Simulation summary

crystal; symmetry; case; theory; remark; result
Li2CaBr4(110) surface; C2/m, No. 12; 12.1 Å film; r2SCAN; -; VBM depth below vacuum 7.30 eV
Ti5Si3O; P6_3/mcm, No. 193; Zr dopant on a Ti site (ZrTi) (8-fold site), 3.33% Zr; r2SCAN; -; near-Fermi-level density of states (DOS, window half-width ≈ 0.4 eV) 0.511 states/eV per atom
In4P2AsSb; Cm, No. 8; neutral missing In atom (VIn) (site 2 of 8), 32-atom cell, from the pure elements; LDA; doubtful: it includes the strain energy of another functional's geometry; formation energy 3.20 eV
HfRuGa5; P4/mmm, No. 123; Sc dopant on a Hf site (ScHf), 1 in 4; OFR2; doubtful: it includes the strain energy of another functional's geometry; substitution energy E_sub -0.68 eV
Hf2Rh6C; Fm-3m, No. 225; -; PBEsol; -; heat of formation -0.75 eV/atom
Ti2Ta; P6/mmm, No. 191; -; EAM (force field); -; mean atomic volume 18.1 Å³/atom
Ta4W5; I4/mmm, No. 139; -; PET-OMAD-S (machine-learned potential); -; heat of formation -0.06 eV/atom
HfIrAl2(010) surface; Cmcm, No. 63; 19.1 Å film; rMS-RPBEl; -; near-Fermi-level density of states (DOS, window half-width ≈ 0.2 eV) 0.339 states/eV per atom
RhCo2Ni3Al6; Amm2, No. 38; Ga dopant on a Co site (GaCo) (site 2 of 2), 1 in 4; LDA; -; "near-Fermi-level density of states (DOS, window half-width ≈ 0.4 eV) 0.495 states/eV per atom; spin polarization near the Fermi level -1.83 %; total magnetic moment per cell 0.930 μB; maximum atom-resolved spin moment 0.296 μB"
HfRhAl; Pnma; (100) surface, 12.6 Å film; rev-vdW-DF2; -; near-Fermi-level density of states (DOS, window half-width ≈ 0.2 eV) 0.529 states/eV per atom
Ag3AsSe4; P-43m, No. 215; Si dopant on an As site (SiAs), 1 in 4; HSE06; -; near-Fermi-level density of states (DOS, window half-width ≈ 0.4 eV) 0.364 states/eV per atom
Pd6S; P-31c, No. 163; -; r2SCAN; -; near-Fermi-level density of states (DOS, window half-width ≈ 0.4 eV) 0.580 states/eV per atom
BaPd2P4(100) surface; I4/mmm, No. 139; 3.4 Å film; HSE06; doubtful; near-Fermi-level density of states (DOS, window half-width ≈ 0.2 eV) 0.260 states/eV per atom
YGaI4; C2/m, No. 12; -; r2SCAN+rVV10; -; "lattice parameter along the a axis 15.62 Å; b lattice parameter 4.401 Å; lattice parameter c 7.963 Å; D_calc 4.622 g/cm3; mean NN distance 3.043 Å; conventional-cell β 119.0 degrees"
PdCu4Sb; F-43m, No. 216; neutral missing Cu atom (VCu), 24-atom cell, from the pure elements; HSE06; doubtful: it includes the strain energy of another functional's geometry; formation energy 0.47 eV
Ca2PtP(010) surface; Amm2, No. 38; 4.3 Å film; LDA; doubtful: it includes the strain energy of another functional's geometry; surface energy 1.06 J/m²